First-principles data

We ran r²SCAN-D4//ωB97X-D3(BJ) on gaseous Rh(CO)2(NO) (name: dicarbonyl(nitrosyl)rhodium) (remark: not checked against measurements) and found that its vertical ionization energy is 8.90 eV, its adiabatic ionization energy is 8.43 eV, its vertical electron affinity is 1.75 eV, its adiabatic electron affinity is 2.10 eV and its anion vertical detachment energy is 2.27 eV.

When gaseous GeS2 (name: germanium disulfide) is calculated with CCSD(T)//ωB97X-D3(BJ), the vertical ionization energy is 10.02 eV.

We ran r²SCAN-D4//ωB97X-D3(BJ) on gaseous InMe3(NH3) (name: amminetrimethylindium) (remark: not checked against measurements) and found that its vertical ionization energy is 8.03 eV and its adiabatic ionization energy is 7.19 eV.

When gaseous ZrOBr2 (name: dibromooxozirconium) is calculated with PBE0-D3(BJ)//ωB97X-D3(BJ) (remark: not checked against measurements), the vertical ionization energy is 10.48 eV, the adiabatic ionization energy is 9.92 eV, the vertical electron affinity is 2.00 eV, the adiabatic electron affinity is 2.15 eV and the anion vertical detachment energy is 2.27 eV.

When gaseous GeCl3(NH2) (name: aminotrichlorogermane) is calculated with ωB97M-V//ωB97X-D3(BJ) (remark: not checked against measurements), the vertical ionization energy is 10.84 eV, the adiabatic ionization energy is 9.93 eV, the adiabatic electron affinity is 1.47 eV and the anion vertical detachment energy is 3.38 eV.

We ran r²SCAN-D4//ωB97X-D3(BJ) on gaseous WHCl (name: chlorohydridotungsten) (remark: not checked against measurements) and found that its vertical ionization energy is 8.37 eV, its adiabatic ionization energy is 8.18 eV, its vertical electron affinity is 1.00 eV, its adiabatic electron affinity is 1.39 eV and its anion vertical detachment energy is 2.07 eV.

When gaseous AuBr3 (name: gold tribromide) is calculated with PBE0-D3(BJ)//ωB97X-D3(BJ) (remark: not checked against measurements), the vertical ionization energy is 9.82 eV, the adiabatic ionization energy (the cation is rearranged) is 9.08 eV, the vertical electron affinity is 4.00 eV, the adiabatic electron affinity is 4.34 eV and the anion vertical detachment energy is 4.54 eV.

We ran r²SCAN-D4//ωB97X-D3(BJ) on gaseous OsO3F2 (name: difluorotrioxoosmium) (remark: not checked against measurements; the double hybrid and the other functionals disagree) and found that its vertical ionization energy is 13.20 eV, its adiabatic ionization energy is 11.95 eV and its anion vertical detachment energy is 3.92 eV.

When gaseous ZnCl2(py) (name: dichloro(pyridine)zinc) is calculated with r²SCAN-D4//ωB97X-D3(BJ) (remark: not checked against measurements; an electronic state is unsure), the vertical ionization energy is 9.55 eV.

When gaseous Si(NEt2)(OMe)2 (name: (diethylamido)dimethoxosilicon) is calculated with B2GP-PLYP-D3(BJ)//ωB97X-D3(BJ) (remark: not checked against measurements), the vertical ionization energy is 6.93 eV, the adiabatic ionization energy is 5.41 eV, the vertical electron affinity is 0.29 eV, the adiabatic electron affinity is 1.21 eV and the anion vertical detachment energy is 2.04 eV.

We ran CCSD(T)//ωB97X-D3(BJ) on gaseous WSF (name: fluorosulfidotungsten) (remark: not checked against measurements; spin-contaminated) and found that its vertical ionization energy is 9.18 eV.

We ran ωB97M-V//ωB97X-D3(BJ) on gaseous Ti(SiH3)(OMe)3 (name: trimethoxo(silyl)titanium) (remark: not checked against measurements) and found that its vertical ionization energy is 8.58 eV, its adiabatic ionization energy (the cation is rearranged) is 6.14 eV, its adiabatic electron affinity is 1.02 eV and its anion vertical detachment energy is 1.84 eV.

We ran ωB97M-V//ωB97X-D3(BJ) on gaseous c-C5F8 (name: octafluorocyclopentene) and found that its vertical ionization energy is 11.45 eV, its adiabatic ionization energy is 10.94 eV and its adiabatic electron affinity is 0.85 eV.

When gaseous BMe2(OiPr) (name: isopropoxydimethylborane) is calculated with CCSD(T)//ωB97X-D3(BJ) (remark: not checked against measurements), the vertical ionization energy is 10.34 eV and the adiabatic ionization energy is 9.49 eV.

When gaseous ZrCp(OH)3 (name: (cyclopentadienyl)trihydroxozirconium) is calculated with PBE0-D3(BJ)//ωB97X-D3(BJ) (remark: not checked against measurements), the vertical ionization energy is 8.95 eV and the adiabatic ionization energy is 8.15 eV.

When gaseous GeCl3I (name: trichloroiodogermane) is calculated with r²SCAN-D4//ωB97X-D3(BJ) (remark: this method's mean absolute error is over its lab check's limit), the vertical ionization energy is 10.03 eV.